## ordered Ga0.5Al0.5Bi (space group P3m1)
DFT-PBEsol results
formation energy per atom: 0.10 eV per atom

## scandium aluminum oxide Sc3AlO6 (space group Cm), -1.6% strain applied along the [010] axis
PET-OMAD-S (machine-learned potential) results
mean atomic volume: 11.0 Å3/atom

## SrFeCO2 (space group P4/mmm), -0.75% strain applied along the [001] axis
DFT-PBE results
mean atomic volume: 11.9 Å3/atom

## cryolite-type Na3LuF6 (space group P21/c), keeping the Na3ScF6 lattice
DFT-PBE results
computed energy gap: 5.97 eV

## intermetallic LaPb3 (space group Pm-3m)
MACE-MPA-0 (machine-learned potential) results
Hill shear modulus: 19.54 GPa
Hill-averaged Young's modulus: 51.85 GPa
second-order elastic constant C11: 66.75 GPa
second-order elastic constant C12: 41.49 GPa
second-order elastic constant C44: 26.18 GPa
Poisson's ratio νH in the Hill approximation: 0.327

## silver tantalum niobium oxide Ag2TaNbO6 (space group R3)
DFT (LDA) results
computed direct band gap: 1.999 eV

## Lu2YSc3O9 (space group P3m1), +1.5% biaxial strain in the (0001) plane
AM05 results
reciprocal of the direction-averaged inverse hole effective mass: 0.926 m0

## ordered In0.5Ga0.5P (space group P3m1)
HSE06@PBE results
computed energy gap: 1.40 eV
experiment: In0.5Ga0.5P (alloy, F-43m): band gap 1.85 eV (direct)